| Crystal | Space group | System | Theory | Remark | Result |
|---|---|---|---|---|---|
| zincblende SiGe | F-43m | Ge vacancy, chemically ordered alloy, most stable configuration at every charge state | DFT-r2SCAN | the same atoms are lower as another defect; the spin is unsure; not checked against measurements | relaxation volume (charge 0) -22.8 Å³; slope of the formation energy with tensile biaxial strain in the (001) plane (charge 0, minimum over orientations) 53 meV/%; slope of the formation energy with tensile biaxial strain in the (001) plane (charge 0, maximum over orientations) 362 meV/%; slope of the formation energy with tensile strain under uniaxial stress along [110] (charge 0, minimum over orientations) 25 meV/%; slope of the formation energy with tensile strain under uniaxial stress along [110] (charge 0, maximum over orientations) 175 meV/% |
| monoclinic HfO2 | P21/c | S in an interstitial position, most stable configuration on the diffusion path | DFT-PBEsol | a rival form or path lies close; not checked against measurements | relaxation volume (charge +2, Fermi level at the valence band top) 8.8 Å³; relaxation volume (charge +2, Fermi level at the conduction band bottom) 11.8 Å³ |
| rocksalt MgO | - | C in an interstitial position, most stable configuration on the diffusion path | DFT-r2SCAN | an unsure charge correction; not checked against measurements | relaxation volume (charge +4, Fermi level at the valence band top) 26.6 Å³; relaxation volume (charge +4, Fermi level at the conduction band bottom) 65.8 Å³ |
| zinc-blende AlAs | F-43m | interstitial H next to interstitial H, in its lowest form at each charge | DFT-HSE06 | not checked against measurements | relaxation volume (charge 0) 4.7 Å³; slope of the formation energy with tensile biaxial strain in the (001) plane (charge 0, minimum over orientations) -35 meV/%; slope of the formation energy with tensile biaxial strain in the (001) plane (charge 0, maximum over orientations) -18 meV/%; slope of the formation energy with tensile strain under uniaxial stress along [110] (charge 0, minimum over orientations) -17 meV/%; slope of the formation energy with tensile strain under uniaxial stress along [110] (charge 0, maximum over orientations) -9 meV/% |
| B2 NiAl | Pm-3m | Nb-on-Ni substitution | DFT-PBEsol | not checked against measurements | relaxation volume 11.6 Å³; slope of the formation energy with tensile biaxial strain in the (001) plane -87 meV/%; slope of the formation energy with tensile strain under uniaxial stress along [100] -26 meV/% |
| 4H-SiC | P63mc | defect pair of a N-on-C substitution and the Si vacancy, ground-state configuration in each charge state | DFT-HSE06 | not checked against measurements | relaxation volume (charge -2, Fermi level at the valence band top) 1.2 Å³; relaxation volume (charge -2, Fermi level at the conduction band bottom) 0.5 Å³; slope of the formation energy with tensile biaxial strain in the (001) plane (charge -2, Fermi level at the valence band top) 25 meV/%; slope of the formation energy with tensile strain under uniaxial stress along [100] (charge -2, Fermi level at the valence band top, minimum over orientations) -22 meV/%; slope of the formation energy with tensile strain under uniaxial stress along [100] (charge -2, Fermi level at the valence band top, maximum over orientations) 57 meV/% |
| α-Ti | P63/mmc | P on Ti's site | RPBE | the same calculation in PBEsol missed its lab check | relaxation volume -10.1 Å³; slope of the formation energy with tensile biaxial strain in the (001) plane 79 meV/%; slope of the formation energy with tensile strain under uniaxial stress along [100] 24 meV/% |
| low quartz (SiO2) | - | defect pair of an As-on-Si substitution and an O self-interstitial, ground-state configuration in each charge state | DFT-HSE06 | not checked against measurements | relaxation volume (charge 0) 12.6 Å³ |
| diamond cubic Si | Fd-3m | Sn on Si's site next to interstitial C, in its lowest form at each charge | DD-r2SCAN | - | relaxation volume (charge 0) 19.3 Å³; slope of the formation energy with tensile biaxial strain in the (001) plane (charge 0, minimum over orientations) -241 meV/%; slope of the formation energy with tensile biaxial strain in the (001) plane (charge 0, maximum over orientations) 30 meV/%; slope of the formation energy with tensile strain under uniaxial stress along [110] (charge 0, minimum over orientations) -149 meV/%; slope of the formation energy with tensile strain under uniaxial stress along [110] (charge 0, maximum over orientations) 67 meV/% |
| Au | Fm-3m | Cu on Au's site at the intrinsic stacking fault on (111) | r2SCAN (VASP) | - | relaxation volume (far from the fault) -4.8 Å³ |
| C | Fd-3m | Al on C's site next to interstitial H, in its lowest form at each charge | DFT-HSE06 | the pair may not be bound | relaxation volume (charge -2, Fermi level at the valence band top) 15.6 Å³; relaxation volume (charge -2, Fermi level at the conduction band bottom) 13.9 Å³; slope of the formation energy with tensile biaxial strain in the (001) plane (charge -2, Fermi level at the valence band top, minimum over orientations) -874 meV/%; slope of the formation energy with tensile biaxial strain in the (001) plane (charge -2, Fermi level at the valence band top, maximum over orientations) -674 meV/%; slope of the formation energy with tensile strain under uniaxial stress along [110] (charge -2, Fermi level at the valence band top, minimum over orientations) -573 meV/%; slope of the formation energy with tensile strain under uniaxial stress along [110] (charge -2, Fermi level at the valence band top, maximum over orientations) -281 meV/% |
| alpha-GaN | - | In-on-Ga substitution, ground-state configuration in each charge state | DD-r2SCAN | not checked against measurements | relaxation volume (charge 0) 7.3 Å³; slope of the formation energy with tensile biaxial strain in the (001) plane (charge 0) -148 meV/%; slope of the formation energy with tensile strain under uniaxial stress along [100] (charge 0) -50 meV/% |
| InGaZnO4 | P2/m | defect pair of H in an interstitial position and an O self-interstitial, cation-ordered structure, lowest-energy configuration for each charge state | DFT-HSE06 | not checked against measurements | relaxation volume (charge -1, Fermi level at the valence band top) 13.3 Å³; relaxation volume (charge -1, Fermi level at the conduction band bottom) 9.6 Å³; slope of the formation energy with tensile biaxial strain in the (001) plane (charge -1, Fermi level at the valence band top) -247 meV/%; slope of the formation energy with tensile strain under uniaxial stress along [100] (charge -1, Fermi level at the valence band top) -66 meV/% |
| wurtzite AlN | - | defect pair of a Li-on-Al substitution and a Ti-on-Al substitution, ground-state configuration in each charge state | DD-r2SCAN | not checked against measurements | relaxation volume (charge -2, Fermi level at the valence band top) 8.1 Å³; relaxation volume (charge -2, Fermi level at the conduction band bottom) -5.9 Å³; slope of the formation energy with tensile biaxial strain in the (001) plane (charge -2, Fermi level at the valence band top) -498 meV/%; slope of the formation energy with tensile strain under uniaxial stress along [100] (charge -2, Fermi level at the valence band top, minimum over orientations) -178 meV/%; slope of the formation energy with tensile strain under uniaxial stress along [100] (charge -2, Fermi level at the valence band top, maximum over orientations) -175 meV/% |
| NbSi2 | P6222 | interstitial Si, in an open site, not as a dumbbell, lowest such form found | DFT-r2SCAN | - | relaxation volume (162-site supercell) 17.5 Å³ |
| PtSi | Pnma | Ni-on-Pt substitution | DFT-PBEsol | the crystal distorts easily, so it may depend on the cell | relaxation volume (192-site supercell) -5.4 Å³; distance from the defect atom to the nearest Si atom 2.34 Å; Bader charge of the Ni defect atom -0.26 e |
| cubic Y2O3 | Ia-3 | interstitial H, in the lowest form on its migration path | DFT-r2SCAN | not checked against measurements | relaxation volume (charge +1, Fermi level at the valence band top) 2.6 Å³; relaxation volume (charge +1, Fermi level at the conduction band bottom) 7.0 Å³ |
| wurtzite ZnO | - | defect pair of the Zn vacancy and H in an interstitial position, ground-state configuration in each charge state | HSEsol | not checked against measurements | relaxation volume (charge +1, Fermi level at the valence band top) 4.2 Å³; relaxation volume (charge +1, Fermi level at the conduction band bottom) 6.5 Å³; slope of the formation energy with tensile biaxial strain in the (001) plane (charge +1, Fermi level at the valence band top) -83 meV/%; slope of the formation energy with tensile strain under uniaxial stress along [100] (charge +1, Fermi level at the valence band top, minimum over orientations) -24 meV/%; slope of the formation energy with tensile strain under uniaxial stress along [100] (charge +1, Fermi level at the valence band top, maximum over orientations) -21 meV/% |
| B31 NiSi | - | F in an interstitial position, most stable configuration on the diffusion path | DFT-r2SCAN | a rival form or path lies close; not checked against measurements | relaxation volume 16.0 Å³ |
| beta-Ga2O3 | C2/m | Ti on Ga's site next to interstitial O, in its lowest form at each charge | DFT-r2SCAN | not checked against measurements | relaxation volume (charge -1, Fermi level at the valence band top) 12.7 Å³; relaxation volume (charge -1, Fermi level at the conduction band bottom) 5.4 Å³; slope of the formation energy with tensile biaxial strain in the (001) plane (charge -1, Fermi level at the valence band top) -209 meV/%; slope of the formation energy with tensile strain under uniaxial stress along [100] (charge -1, Fermi level at the valence band top) -25 meV/% |
| bcc Mo | - | defect pair of a substitutional Re dopant and a single vacancy, most stable configuration on the diffusion path | DFT-r2SCAN | a rival form or path lies close; the same calculation in PBEsol missed its lab check | relaxation volume -6.6 Å³ |
| CuAu-I ordered InGaAs2 | P-4m2 | interstitial Zr, an ordered alloy, in the lowest form on its migration path | DFT-r2SCAN | not checked against measurements | relaxation volume (charge +2, Fermi level at the valence band top) 36.1 Å³; relaxation volume (charge +2, Fermi level at the conduction band bottom) 66.9 Å³ |
| zincblende GaP | F-43m | Al in an interstitial position, most stable configuration on the diffusion path | DFT-PBEsol | a rival form or path lies close; not checked against measurements | relaxation volume (charge +1, Fermi level at the valence band top) 18.5 Å³; relaxation volume (charge +1, Fermi level at the conduction band bottom) 15.1 Å³ |
| bixbyite In2O3 | Ia-3 | P on O's site, in its lowest form at each charge | DFT-r2SCAN | not checked against measurements | relaxation volume (charge +1, Fermi level at the valence band top) 16.1 Å³; relaxation volume (charge +1, Fermi level at the conduction band bottom) 21.5 Å³; slope of the formation energy with tensile biaxial strain in the (001) plane (charge +1, Fermi level at the valence band top, minimum over orientations) -277 meV/%; slope of the formation energy with tensile biaxial strain in the (001) plane (charge +1, Fermi level at the valence band top, maximum over orientations) 18 meV/%; slope of the formation energy with tensile strain under uniaxial stress along [110] (charge +1, Fermi level at the valence band top, minimum over orientations) -142 meV/%; slope of the formation energy with tensile strain under uniaxial stress along [110] (charge +1, Fermi level at the valence band top, maximum over orientations) 39 meV/% |
| cubic GaAs | - | defect pair of a C-on-As substitution and H in an interstitial position, ground-state configuration in each charge state | DD-r2SCAN | - | relaxation volume (charge 0) -11.4 Å³; slope of the formation energy with tensile biaxial strain in the (001) plane (charge 0) 61 meV/%; slope of the formation energy with tensile strain under uniaxial stress along [110] (charge 0, minimum over orientations) 3 meV/%; slope of the formation energy with tensile strain under uniaxial stress along [110] (charge 0, maximum over orientations) 57 meV/% |
| corundum (Al2O3) | - | P-on-O substitution, ground-state configuration in each charge state | DD-r2SCAN | not checked against measurements | relaxation volume (charge -1, Fermi level at the valence band top) 19.2 Å³; relaxation volume (charge -1, Fermi level at the conduction band bottom) 11.1 Å³; slope of the formation energy with tensile biaxial strain in the (001) plane (charge -1, Fermi level at the valence band top) -627 meV/%; slope of the formation energy with tensile strain under uniaxial stress along [100] (charge -1, Fermi level at the valence band top, minimum over orientations) -230 meV/%; slope of the formation energy with tensile strain under uniaxial stress along [100] (charge -1, Fermi level at the valence band top, maximum over orientations) -203 meV/% |
| fluorite-type CoSi2 | Fm-3m | Ir-on-Co substitution | DFT-PBEsol | not checked against measurements | relaxation volume 8.0 Å³; slope of the formation energy with tensile biaxial strain in the (001) plane -75 meV/%; slope of the formation energy with tensile strain under uniaxial stress along [100] -23 meV/% |
| anatase TiO2 | - | Mg in an interstitial position, most stable configuration on the diffusion path | DFT-r2SCAN | not checked against measurements | relaxation volume (charge +2, Fermi level at the valence band top) 7.3 Å³; relaxation volume (charge +2, Fermi level at the conduction band bottom) 6.2 Å³ |
| CuAl2 | I4/mcm | Mn-on-Cu substitution | DFT-r2SCAN | it's magnetic in only some functionals | relaxation volume (192-site supercell) 2.9 Å³; distance from the defect atom to the nearest Cu atom 2.42 Å; Bader charge of the Mn defect atom -1.84 e; local magnetic moment of the Mn defect atom along the cell's 2.72 μB |
| baddeleyite (ZrO2) | - | Ti in an interstitial position, most stable configuration on the diffusion path | DFT-r2SCAN | a rival form or path lies close; not checked against measurements | relaxation volume (charge +4, Fermi level at the valence band top) 12.0 Å³; relaxation volume (charge +4, Fermi level at the conduction band bottom) 12.5 Å³ |
| Nb | Im-3m | substitutional Ta dopant | DFT-r2SCAN | - | relaxation volume (216-site supercell) 0.0 Å³; distance from the defect atom to the nearest Nb atom 2.87 Å; Bader charge of the Ta defect atom -0.20 e |
| Ru2Al3 | I4/mmm | O in an interstitial position, another low-energy site, O with 2 Al and 4 Ru neighbors, 1.54 Å from the nearest ideal Al lattice position | DFT-r2SCAN | rough, from a coarse k-mesh | relaxation volume 7.5 Å³ |